DFT results

According to SCAN+rVV10, monoclinic AgSbS (C2/m) (P = 6 GPa) has a mean atomic volume of 21.0 Å³ per atom.